r²SCAN gives trigonal CdMgSSe (No. 156) a mean atomic volume of 25.8 Å³/atom.
r2SCAN+D3(BJ) gives YZnSbS (R-3m) a mean atomic volume of 24.1 Å³/atom.
r²SCAN gives monoclinic Fr₂Na₃ICl₄ (No. 8) a formation energy from the elements of -1.99 eV atom⁻¹.
SevenNet-l3i5 (machine-learned potential) predicts that Pt5GaP (P4/mmm) (-3% uniaxial strain along [110]) has a strain energy Es of 9.476 meV/atom and a uniaxial normal stress (compression negative) of -7.008 GPa.
rVV10 gives rhombohedral Zn₂SiGeSe₆ (No. 146) a mean atomic volume of 23.1 Å³/atom.
BEEF-vdW gives MoNi4 (I4/m) an electronic density of states near the Fermi level (within about 0.2 eV) of 1.087 states/eV per atom.
GGA-PBEsol predicts that hexagonal CsAgTe (No. 194) has a formation energy from the elements of -0.64 eV atom⁻¹.
GW (G0W0 from PBE) predicts that monoclinic Na₂Ga₂O₂SSe (No. 6) (ε_biax = +1% in the (001) plane) has a computed band gap of 3.99 eV.